Within G0W0@ωB97X-D3(BJ)//ωB97X-D3(BJ), gaseous CH3Cl (name: chloromethane) (remark: not checked against measurements) is found to have a binding energy of occupied level 4 (counted from the highest, with levels of like energy grouped) of 22.3 eV and a binding energy of occupied level 5 (counted from the highest, with levels of like energy grouped) of 26.8 eV.
gaseous PN (name: phosphorus mononitride) was studied in G0W0@ωB97X-D3(BJ)//ωB97X-D3(BJ) (remark: not checked against measurements), where its binding energy of occupied level 4 (counted from the highest, with levels of like energy grouped) equals 26.3 eV.